RuNbInS5 (P1) by r2SCAN+rVV10 -> crystallographic density D$_{x}$ 4.93 g cm⁻³, ΔE vs. competing phases 83 meV per atom, E$_{coh}$ 4.81 eV per atom, N(E$_{F}$) 0.13 per eV per atom
yttrium bismuth oxide YBiO (#166) by r2SCAN+rVV10 -> crystallographic density D$_{x}$ 7.35 g cm⁻³, ΔE vs. competing phases 189 meV per atom, E$_{coh}$ 5.55 eV per atom, N(E$_{F}$) 0.17 per eV per atom
iron hafnium selenide Fe$_{2}$HfSe$_{4}$ (#91) by r2SCAN+rVV10 -> crystallographic density D$_{x}$ 6.48 g cm⁻³, ΔE vs. competing phases 117 meV per atom, E$_{coh}$ 4.67 eV per atom
chalcopyrite AgGaSe2 (I-42d) by DFT-r2SCAN -> crystallographic density D$_{x}$ 5.60 g cm⁻³, ΔE vs. competing phases -39 meV per atom, E$_{coh}$ 3.23 eV per atom [measured: density 5.71 g/cm³ (single crystal), cohesive energy 3.651 eV per atom (mass spectrometry)]
Te2S4 (C2/m) by r2SCAN+rVV10 -> crystallographic density D$_{x}$ 3.85 g cm⁻³, ΔE vs. competing phases 59 meV per atom, E$_{coh}$ 2.83 eV per atom
FeMnBO4 (Pnma) by r2SCAN+U -> crystallographic density D$_{x}$ 4.46 g cm⁻³, ΔE vs. competing phases 26 meV per atom
FeTa2Te6 (C2/m), no spin by r2SCAN+rVV10 -> crystallographic density D$_{x}$ 8.27 g cm⁻³, E$_{coh}$ 4.28 eV per atom, N(E$_{F}$) 0.374 per eV per atom
intermetallic SrHgSn (#186) by r2SCAN+rVV10 -> crystallographic density D$_{x}$ 7.90 g cm⁻³, ΔE vs. competing phases -39 meV per atom, E$_{coh}$ 2.72 eV per atom, N(E$_{F}$) 0.08 per eV per atom
strontium tin germanide Sr$_{2}$SnGe (#38) by r2SCAN+rVV10 -> crystallographic density D$_{x}$ 4.85 g cm⁻³, ΔE vs. competing phases 17 meV per atom, E$_{coh}$ 3.62 eV per atom, N(E$_{F}$) 0.32 per eV per atom
NbV7O8 (C2/m) by r2SCAN+U -> crystallographic density D$_{x}$ 5.89 g cm⁻³, ΔE vs. competing phases 155 meV per atom
yttrium titanium oxide YTi$_{2}$O$_{5}$ (#31) by r2SCAN+U -> crystallographic density D$_{x}$ 4.30 g cm⁻³, ΔE vs. competing phases 71 meV per atom
scandium gallium oxide Sc$_{3}$GaO$_{6}$ (#148) by r2SCAN+U -> crystallographic density D$_{x}$ 4.39 g cm⁻³
PbPd2TiO5 (P21/c) by DFT-r2SCAN -> crystallographic density D$_{x}$ 7.75 g cm⁻³, E$_{coh}$ 4.95 eV per atom
IrLi$_{2}$TeSe$_{5}$ (#31) by DFT-r2SCAN -> crystallographic density D$_{x}$ 6.15 g cm⁻³, ΔE vs. competing phases 53 meV per atom, E$_{coh}$ 3.38 eV per atom, N(E$_{F}$) 0.45 per eV per atom
intermetallic Ti$_{2}$Pb (#194) by DFT-r2SCAN -> crystallographic density D$_{x}$ 8.79 g cm⁻³, ΔE vs. competing phases 26 meV per atom, E$_{coh}$ 4.18 eV per atom, N(E$_{F}$) 0.11 per eV per atom
intermetallic Nb$_{2}$CoPd$_{9}$ (#139) by DFT-r2SCAN -> crystallographic density D$_{x}$ 11.12 g cm⁻³, ΔE vs. competing phases 42 meV per atom, E$_{coh}$ 4.84 eV per atom, N(E$_{F}$) 0.43 per eV per atom
cobalt rhodium silicide Co$_{3}$RhSi$_{2}$ (#11), non-spin-polarized by DFT-r2SCAN -> crystallographic density D$_{x}$ 8.42 g cm⁻³, E$_{coh}$ 5.20 eV per atom, N(E$_{F}$) 0.893 per eV per atom
calcium lead telluride CaPbTe$_{2}$ (#166), non-spin-polarized by r2SCAN+rVV10 -> crystallographic density D$_{x}$ 6.25 g cm⁻³, E$_{coh}$ 3.76 eV per atom
scandium oxide Sc$_{4}$O$_{5}$ (#87) by DFT-r2SCAN -> crystallographic density D$_{x}$ 4.13 g cm⁻³, ΔE vs. competing phases 89 meV per atom, E$_{coh}$ 6.85 eV per atom, N(E$_{F}$) 0.33 per eV per atom
CBi$_{2}$ (#123) by r2SCAN+rVV10 -> crystallographic density D$_{x}$ 9.05 g cm⁻³, ΔE vs. competing phases 339 meV per atom, E$_{coh}$ 3.93 eV per atom, N(E$_{F}$) 0.50 per eV per atom
barium manganese oxide BaMn$_{2}$O$_{3}$ (#43) by DFT-r2SCAN -> crystallographic density D$_{x}$ 5.32 g cm⁻³, E$_{coh}$ 4.94 eV per atom
strontium yttrium aluminum oxide Sr$_{2}$YAlO$_{5}$ (#4) by DFT-r2SCAN -> crystallographic density D$_{x}$ 4.61 g cm⁻³, ΔE vs. competing phases 20 meV per atom, E$_{coh}$ 6.19 eV per atom
barium titanium oxide BaTiO (#2) by DFT-r2SCAN -> crystallographic density D$_{x}$ 4.43 g cm⁻³, ΔE vs. competing phases 101 meV per atom, E$_{coh}$ 5.04 eV per atom, N(E$_{F}$) 0.65 per eV per atom
Mg$_{2}$LaAsS$_{5}$ (#9) by r2SCAN+rVV10 -> crystallographic density D$_{x}$ 3.78 g cm⁻³, ΔE vs. competing phases 59 meV per atom, E$_{coh}$ 4.39 eV per atom
Li$_{2}$Mn$_{2}$S$_{3}$O$_{12}$ (#60) by r2SCAN+U -> crystallographic density D$_{x}$ 2.82 g cm⁻³, ΔE vs. competing phases 9 meV per atom
Sc2Ta3Ir5 (Cmcm) by DFT-r2SCAN -> crystallographic density D$_{x}$ 16.07 g cm⁻³, ΔE vs. competing phases 48 meV per atom, E$_{coh}$ 7.55 eV per atom, N(E$_{F}$) 0.32 per eV per atom
AlInSe$_{2}$S (#12) by r2SCAN+rVV10 -> crystallographic density D$_{x}$ 4.57 g cm⁻³, E$_{coh}$ 3.86 eV per atom
Ni$_{18}$Mg$_{6}$Ge$_{8}$Si$_{7}$ (#200), non-spin-polarized by DFT-r2SCAN -> crystallographic density D$_{x}$ 6.64 g cm⁻³, E$_{coh}$ 4.40 eV per atom, N(E$_{F}$) 0.399 per eV per atom
CaFe3Sn4 (Fmmm) by DFT-r2SCAN -> crystallographic density D$_{x}$ 7.12 g cm⁻³, ΔE vs. competing phases 119 meV per atom, E$_{coh}$ 3.73 eV per atom, N(E$_{F}$) 0.24 per eV per atom
CoGa2O5 (C2/m) by r2SCAN+U -> crystallographic density D$_{x}$ 5.43 g cm⁻³, ΔE vs. competing phases 104 meV per atom
scandium indium sulfide ScIn$_{3}$S$_{6}$ (#12), non-spin-polarized by r2SCAN+rVV10 -> crystallographic density D$_{x}$ 4.13 g cm⁻³, E$_{coh}$ 4.19 eV per atom
titanium ruthenium sulfide TiRuS$_{3}$ (#148) by r2SCAN+rVV10 -> crystallographic density D$_{x}$ 4.83 g cm⁻³, E$_{coh}$ 5.25 eV per atom